At the HSE06 ΔSCF on r2SCAN geometries level, an In atom (neighbours O at 2.08, 2.14, 2.18, 2.19 and 2.27 Å; H at 1.90 Å; nearest metal Ga at 2.98 Å; 1.9 Å from the defect) at an O vacancy holding two H (charge 0; as two H on metals; the missing O was bonded to 3 In and 1 Zn; nearest metals In at 1.8 Å, Zn at 2.0 Å, In at 2.2 Å, In at 2.6 Å and Ga at 3.5 Å) in amorphous InGaZnO₄ (remark: not checked against measurements; a learned potential made the glass; includes a lasting rearrangement of the glass) shows an In 3d XPS binding energy shift vs. the mean over In atoms in the defect-free film of -0.14 eV.
At the LAK ΔSCF on r2SCAN geometries level, an In atom (with a share of the trapped electrons; neighbours O at 2.10, 2.18, 2.19 and 2.25 Å; nearest metal In at 2.83 Å; 3.87 Å from the defect) at interstitial H (charge -1; as a hydroxyl; nearest metals In at 2.6 Å, In at 2.7 Å, In at 2.8 Å, In at 2.8 Å and In at 3.1 Å) in amorphous In₂O₃ (remark: not checked against measurements; a learned potential made the glass; it may ionize in a larger cell; metals trap two of the electrons, and in HSE06 such forms are almost never as stable as charge +1; includes a lasting rearrangement of the glass; without the cell's charged background, about 0.2 eV higher per unit of positive charge) shows an In 3d XPS binding energy shift vs. the mean over In atoms in the defect-free film of -0.36 eV.
At the r2SCAN ΔSCF level, an In atom (neighbours O at 2.12, 2.13, 2.18, 2.22 and 2.28 Å; H at 1.95 Å; nearest metal Ga at 2.95 Å; 1.95 Å from the defect) at an O vacancy holding two H (charge 0; as two H on metals; the missing O was bonded to 4 In; nearest metals In at 2.1 Å, In at 2.2 Å, In at 2.6 Å, In at 2.6 Å and In at 3.5 Å) in amorphous In-Ga-O with In:Ga = 2:1 (remark: not checked against measurements; a learned potential made the glass) shows an In 3d XPS binding energy shift vs. the mean over In atoms in the defect-free film of 0.18 eV.
At the HSE06 ΔSCF on r2SCAN geometries level, an In atom (with a share of the trapped electrons; neighbours O at 2.10, 2.17, 2.24 and 2.29 Å; nearest metal In at 2.92 Å; 1.67 Å from the defect) at an O vacancy holding one H (charge -1; as H on metal; the missing O was bonded to 3 In and 1 Ga; nearest metals In at 1.6 Å, In at 1.7 Å, In at 2.5 Å, In at 3.3 Å and In at 3.4 Å) in In-Ga-Zn oxide (amorphous, 4:1:1 metal atomic ratio) (remark: not checked against measurements; a learned potential made the glass; it may ionize in a larger cell; metals trap two of the electrons, and in HSE06 such forms are almost never as stable as charge +1; without the cell's charged background, about 0.2 eV higher per unit of positive charge) shows an In 3d XPS binding energy shift vs. the mean over In atoms in the defect-free film of -0.63 eV.
According to LAK ΔSCF on r2SCAN geometries, an In atom (neighbours O at 2.13, 2.19, 2.23, 2.26 and 2.32 Å; H at 1.87 Å; nearest metal In at 3.29 Å; 1.87 Å from the defect) at interstitial H (charge -1; as H on metal; nearest metals In at 1.9 Å, In at 1.9 Å, In at 2.8 Å, Zn at 3.0 Å and Zn at 3.2 Å) in In-Ga-Zn oxide (amorphous, 5:1:6 metal atomic ratio) (remark: not checked against measurements; a learned potential made the glass; usually not the lowest form at this charge; without the cell's charged background, about 0.2 eV higher per unit of positive charge) has an In 3d XPS binding energy shift vs. the mean over In atoms in the defect-free film of 0.17 eV.
At the LAK ΔSCF on r2SCAN geometries level, an In atom (with a share of the trapped electrons; neighbours O at 2.11, 2.14, 2.26 and 2.27 Å; nearest metal In at 3.11 Å; 1.75 Å from the defect) at an O vacancy holding one H (charge -1; as H on metal; the missing O was bonded to 4 In; nearest metals In at 1.7 Å, In at 1.9 Å, In at 2.2 Å, In at 3.1 Å and In at 3.7 Å) in In-Ga-Zn oxide (amorphous, 10:1:1 metal atomic ratio) (remark: not checked against measurements; a learned potential made the glass; it may ionize in a larger cell; metals trap two of the electrons, and in HSE06 such forms are almost never as stable as charge +1; without the cell's charged background, about 0.2 eV higher per unit of positive charge) shows an In 3d XPS binding energy shift vs. the mean over In atoms in the defect-free film of -0.68 eV.
According to LAK ΔSCF on r2SCAN geometries, an In atom (with a share of the trapped electrons; neighbours O at 2.17, 2.18, 2.18 and 2.28 Å; nearest metal Zn at 2.86 Å; 1.93 Å from the defect) at an O vacancy (charge 0; the missing O was bonded to 2 In and 2 Zn; nearest metals Zn at 1.6 Å, Zn at 1.8 Å, In at 1.9 Å, In at 2.8 Å and Zn at 2.9 Å) in amorphous In-Zn-O with In:Zn = 1:3 (remark: not checked against measurements; a learned potential made the glass) has an In 3d XPS binding energy shift vs. the mean over In atoms in the defect-free film of 0.04 eV.
According to r2SCAN ΔSCF, an In atom (with a share of the trapped electrons; neighbours O at 2.23, 2.26, 2.33 and 2.43 Å; nearest metal Zn at 2.97 Å; 3.5 Å from the defect) at interstitial H (charge -1; as a hydroxyl; nearest metals Zn at 2.5 Å, Zn at 2.6 Å, In at 2.7 Å, Ga at 3.0 Å and Zn at 3.0 Å) in In-Ga-Zn oxide (amorphous, 1:3:6 metal atomic ratio) (remark: not checked against measurements; a learned potential made the glass; it may ionize in a larger cell; metals trap two of the electrons, and in HSE06 such forms are almost never as stable as charge +1; includes a lasting rearrangement of the glass; without the cell's charged background, about 0.2 eV higher per unit of positive charge) has an In 3d XPS binding energy shift vs. the mean over In atoms in the defect-free film of -1.02 eV.
According to r2SCAN ΔSCF, an In atom (with a share of the trapped electrons; neighbours O at 2.16, 2.18, 2.24, 2.25 and 2.28 Å; nearest metal In at 2.80 Å; 4.8 Å from the defect) at interstitial H (charge -1; as a hydroxyl; nearest metals In at 2.6 Å, In at 2.7 Å, In at 2.8 Å, In at 2.8 Å and Zn at 3.1 Å) in In-Ga-Zn oxide (amorphous, 4:2:3 metal atomic ratio) (remark: not checked against measurements; a learned potential made the glass; it may ionize in a larger cell; metals trap two of the electrons, and in HSE06 such forms are almost never as stable as charge +1; includes a lasting rearrangement of the glass; without the cell's charged background, about 0.2 eV higher per unit of positive charge) has an In 3d XPS binding energy shift vs. the mean over In atoms in the defect-free film of -0.39 eV.
According to r2SCAN ΔSCF, a vacancy of As next to interstitial H in CuAu-I ordered InGaAs2 [P-4m2] (In and Ga in alternate (001) planes (the real alloy is mostly random), charge 0, atom: In with 3 As at 2.67 to 2.78 Å and 1 In at 2.97 Å, 2.2 Å from the defect) (remark: such values missed their lab check, which had only other elements; one k-point can split like atoms by about 0.3 eV) has a ΔE_B(In 3d) relative to the perfect crystal of -0.15 eV, an In 3d initial-state CLS vs. defect-free bulk of -0.03 eV and a final-state relaxation contribution to the In 3d BE shift from the perfect-lattice value of -0.12 eV.
At the LAK ΔSCF on r2SCAN geometries level, an In atom (with a share of the trapped electrons; neighbours O at 2.14, 2.17, 2.28, 2.37 and 2.40 Å; nearest metal In at 2.81 Å; 2.97 Å from the defect) at interstitial H (charge -1; as a hydroxyl; nearest metals Zn at 2.3 Å, Zn at 2.4 Å, Ga at 2.5 Å, In at 2.7 Å and In at 3.0 Å) in In-Ga-Zn oxide (amorphous, 1:2:1 metal atomic ratio) (remark: not checked against measurements; a learned potential made the glass; metals trap two of the electrons, and in HSE06 such forms are almost never as stable as charge +1; without the cell's charged background, about 0.2 eV higher per unit of positive charge) shows an In 3d XPS binding energy shift vs. the mean over In atoms in the defect-free film of -0.57 eV.
According to LAK ΔSCF on r2SCAN geometries, an In atom (neighbours O at 2.11, 2.12, 2.15 and 2.19 Å; H at 1.80 Å; nearest metal Zn at 3.00 Å; 1.8 Å from the defect) at interstitial H (charge -1; as H on metal; nearest metals In at 1.8 Å, Zn at 2.0 Å, In at 2.8 Å, Ga at 2.9 Å and Zn at 3.2 Å) in In-Ga-Zn oxide (amorphous, 1:3:2 metal atomic ratio) (remark: not checked against measurements; a learned potential made the glass; usually not the lowest form at this charge; without the cell's charged background, about 0.2 eV higher per unit of positive charge) has an In 3d XPS binding energy shift vs. the mean over In atoms in the defect-free film of -0.21 eV.
According to HSE06 ΔSCF on r2SCAN geometries, the nearest metal to an H on metal at an O vacancy holding two H (charge 0) in In-Ga-Zn oxide (amorphous, 2:1:1 metal atomic ratio) (remark: not checked against measurements; a learned potential made the glass; some sites include a lasting rearrangement of the glass) has a highest In 3d core-level shift among 5 In sites, relative to the mean In 3d binding energy of the defect-free film of 0.68 eV and an In 3d ΔBE spread (1σ over the 5 selected sites that are In) of 0.22 eV.
According to PBEsol ΔSCF on HSE06 geometries, an In atom (bonded to 6 O at 2.07 to 2.46 Å; 3.1 Å from the defect's centre; 1.4 Å into the amorphous In3GaZn2O8 from the interface) at interstitial H (charge +1; 1.2 Å into the amorphous Al2O3 from the interface) in a stack of amorphous Al₂O₃ on an amorphous In₃GaZn₂O₈ substrate (remark: atoms' shifts narrowly missed their lab check; one small model of the interface; includes a wider rearrangement of the stack) has an In 3d core-level shift (CLS) referenced to the same atom in the defect-free cell of 0.34 eV, an In 3d core-level shift in the initial-state approximation, with respect to the same atom in the absence of the defect of 0.35 eV and a ΔE_B^final(In 3d), screening term only, vs. the same atom without the defect of -0.01 eV.
At the r2SCAN ΔSCF level, an In atom (with a share of the trapped electrons; neighbours O at 2.06, 2.13 and 2.32 Å; nearest metal In at 2.83 Å; 2.84 Å from the defect) at interstitial H (charge -1; as a hydroxyl; nearest metals Ga at 2.4 Å, Zn at 2.4 Å, Ga at 2.6 Å, In at 2.8 Å and Zn at 2.9 Å) in In-Ga-Zn oxide (amorphous, 2:2:1 metal atomic ratio) (remark: not checked against measurements; a learned potential made the glass; it may ionize in a larger cell; metals trap two of the electrons, and in HSE06 such forms are almost never as stable as charge +1; without the cell's charged background, about 0.2 eV higher per unit of positive charge) shows an In 3d XPS binding energy shift vs. the mean over In atoms in the defect-free film of -0.54 eV.
According to LAK ΔSCF on r2SCAN geometries, an In atom (neighbours O at 2.06, 2.07, 2.12, 2.14 and 2.34 Å; nearest metal Ga at 3.19 Å; 2.56 Å from the defect) at interstitial H (charge +1; as a hydroxyl; nearest metals Ga at 2.4 Å, In at 2.6 Å, In at 2.6 Å, In at 2.9 Å and In at 3.2 Å) in amorphous In-Ga-O with In:Ga = 1:1 (remark: not checked against measurements; a learned potential made the glass; without the cell's charged background, about 0.2 eV higher per unit of positive charge) has an In 3d XPS binding energy shift vs. the mean over In atoms in the defect-free film of 0.77 eV.